Computed values

When the arsenic recoil atom in GaInAs2 (CuAu-ordered zinc blende, struck atom bonded to 2 Ga and 2 In, 144-atom supercell at 0 K, kick about 3° off [-1-1-1] and 2° off the nearest bond, aimed 0.1 Å wide of the In atom 2.6 Å ahead, single trajectory following a 11.9 eV recoil) is calculated with r2SCAN molecular dynamics, the PE at 7.11 fs, referenced to the perfect lattice is 1.11 eV, the PE at 9.25 fs, referenced to the perfect lattice is 2.04 eV, the PE at 13.91 fs, referenced to the perfect lattice is 5.08 eV, the PE at 20.15 fs, referenced to the perfect lattice is 8.32 eV, the PE at 27.17 fs, referenced to the perfect lattice is 5.48 eV and the PE at 39.95 fs, referenced to the perfect lattice is 1.66 eV.
We ran r2SCAN meta-GGA on the nitrogen recoil atom in BN (hexagonal BN structure, atom with 3 B neighbours, 192 atoms at 0 K, lattice from r2SCAN+rVV10, recoil direction [0 -1 1 0.32] (63° from a bond), passing 1.2 Å from the B atom 2.6 Å along the path, one run with a 24.8 eV recoil) (remark: not checked against measurements) and found that its max. PE over trajectory frames (perfect lattice taken as zero) is 20.18 eV.
We ran r2SCAN molecular dynamics on the gallium recoil atom in GaSb (F-43m) (7.57 eV transferred to an atom coordinated to 4 Sb, single event, 144 atoms per cell, 0 K, initial momentum along [-1 1 0.2], 43° off the direction to a bonded atom, Ga lying 4.3 Å downrange at a lateral offset of 0.6 Å) and found that its PE at 650.42 fs, referenced to the perfect lattice is 5.54 eV.
When the sulfur recoil atom in MoS2 (2H polytype (3 Mo neighbours), 150-atom box at 0 K on the r2SCAN+rVV10 lattice, knock-on aimed ~3° off one bond and away from its partner, 98° from head-on at a bonded neighbour, 133° from the c axis, clearing the S atom 4.8 Å ahead by 0.2 Å, single 9.09 eV knock-on run) is calculated with RPBE on r2SCAN geometries (remark: not checked against measurements), the max. PE over trajectory frames (perfect lattice taken as zero) is 7.94 eV.
We ran r2SCAN molecular dynamics on a recoiling Al atom in AlSb (F-43m) (bonded to 4 Sb, 144-atom cell at 0 K, kicked along [-1 -0.72 0.65], 11° from pointing at a bonded neighbour, on a line that passes 0.5 Å from the Sb atom 2.6 Å ahead, one trajectory after a recoil of 18.8 eV) and found that its PE at 409.02 fs, referenced to the perfect lattice is 8.33 eV, its PE at 608.68 fs, referenced to the perfect lattice is 10.89 eV, its PE at 910.6 fs, referenced to the perfect lattice is 8.84 eV and its PE at 1368.36 fs, referenced to the perfect lattice is 7.80 eV.
We ran r2SCAN molecular dynamics on the selenium recoil atom in WSe2 (2H polytype (3 W neighbours), 150-atom box at 0 K on the r2SCAN+rVV10 lattice, knock-on aimed ~3° off one bond and away from its partner, 98° from head-on at a bonded neighbour, 133° from the c axis, clearing the Se atom 3.0 Å ahead by 2.3 Å, single 10.9 eV knock-on run) and found that its PE at 7.4 fs, referenced to the perfect lattice is 0.69 eV, its PE at 9.65 fs, referenced to the perfect lattice is 1.06 eV, its PE at 14.29 fs, referenced to the perfect lattice is 1.93 eV, its PE at 19.17 fs, referenced to the perfect lattice is 2.89 eV, its PE at 27.08 fs, referenced to the perfect lattice is 4.36 eV and its PE at 42.52 fs, referenced to the perfect lattice is 6.43 eV.
We ran PBEsol on r2SCAN geometries on a recoiling Sb atom in Sb2Te3 (tetradymite structure, bonded to 6 Te, 140-atom cell at 0 K, at r2SCAN+rVV10's lattice, kicked about 3° off [000-1], 49° from pointing at a bonded neighbour, on a line that passes 2.3 Å from the Sb atom 4.0 Å ahead, one trajectory after a recoil of 5.76 eV) (remark: not checked against measurements) and found that its max. PE over trajectory frames (perfect lattice taken as zero) is 4.59 eV.
When the tungsten recoil atom in WS2 (2H phase, S coordination 6, 150 atoms, 0 K, r2SCAN+rVV10 a and c, recoil ~3° from the direction of one bond, toward the neighbour, 3° from the nearest bond, polar angle 130° from c, impact parameter 0.1 Å relative to the S atom 2.4 Å ahead, one trajectory, recoil energy 27.1 eV) is calculated with r2SCAN molecular dynamics, the PE at 9.47 fs, referenced to the perfect lattice is 3.64 eV, the PE at 14.15 fs, referenced to the perfect lattice is 6.71 eV, the PE at 18.99 fs, referenced to the perfect lattice is 7.52 eV, the PE at 28.65 fs, referenced to the perfect lattice is 8.45 eV, the PE at 42.26 fs, referenced to the perfect lattice is 12.24 eV and the PE at 63.83 fs, referenced to the perfect lattice is 16.19 eV.
When the silicon recoil atom in Si2N2O (sinoite structure, axes c < b < a, bonded to 3 N and 1 O, 200-atom cell at 0 K, recoil about 3° off the reverse of one of its bond directions (away from that neighbour), 68° from pointing at a bonded neighbour, 81° from c, passing 1.6 Å from the N atom 0.7 Å ahead, single trajectory at 42.8 eV) is calculated with r2SCAN molecular dynamics, the PE at 36.58 fs, referenced to the perfect lattice is 29.86 eV, the PE at 55.71 fs, referenced to the perfect lattice is 32.06 eV, the PE at 83.59 fs, referenced to the perfect lattice is 33.64 eV, the PE at 123.72 fs, referenced to the perfect lattice is 29.74 eV, the PE at 184.6 fs, referenced to the perfect lattice is 28.97 eV and the PE at 275.27 fs, referenced to the perfect lattice is 27.35 eV.